First-principles data

When CO₂ on Al/Cu-terminated η2-CuAl(001) (axis setting b < c < a) is calculated with detailed balance with unit sticking on optB88-vdW//rev-vdW-DF2 (remark: the same calculation in rev-vdW-DF2 missed its lab check on binding energies), the log10 k_des (s⁻¹) at 200 °C is -1.4, the log10 k_des (s⁻¹) at 300 °C is 1.7 and the log10 k_des (s⁻¹) at 400 °C is 3.9.

When Al(CH3CH(CH2)CH3)2(dmap) adsorbed on Al-terminated Ni2Al3(10-11) (dmap: 1-dimethylamino-2-propoxide) is calculated with detailed balance with unit sticking on optB88-vdW//rev-vdW-DF2 (remark: the same calculation in rev-vdW-DF2 missed its lab check on binding energies), the log10 k_des (s⁻¹) at 200 °C is -2.9, the log10 k_des (s⁻¹) at 300 °C is 1.0 and the log10 k_des (s⁻¹) at 400 °C is 3.7.

When vtms adsorbed on Al/Cu-terminated θ-CuAl2(101) (vtms: vinyltrimethylsilane, SiC5H12) is calculated with detailed balance with unit sticking on r2SCAN+rVV10//rev-vdW-DF2 (remark: the same calculation in rev-vdW-DF2 missed its lab check on binding energies), the log10 k_des (s⁻¹) at 200 °C is 7.4, the log10 k_des (s⁻¹) at 300 °C is 9.3 and the log10 k_des (s⁻¹) at 400 °C is 10.5.

When ZrF₄ at Al-terminated ZrAl₃(110) (D0₂₃ phase) is calculated with detailed balance with unit sticking on optB88-vdW//rev-vdW-DF2 (remark: the same calculation in rev-vdW-DF2 missed its lab check on binding energies), the log10 k_des (s⁻¹) at 200 °C is -5.7, the log10 k_des (s⁻¹) at 300 °C is -1.7 and the log10 k_des (s⁻¹) at 400 °C is 1.1.

We ran detailed balance with unit sticking on rev-vdW-DF2 on AlHCl2 adsorbed on Al/Ru-terminated RuAl(110) (remark: this method missed its lab check on binding energies; some starts fell apart, so it may be short-lived) and found that its log10 k_des (s⁻¹) at 200 °C is -13.7, its log10 k_des (s⁻¹) at 300 °C is -8.5 and its log10 k_des (s⁻¹) at 400 °C is -4.8.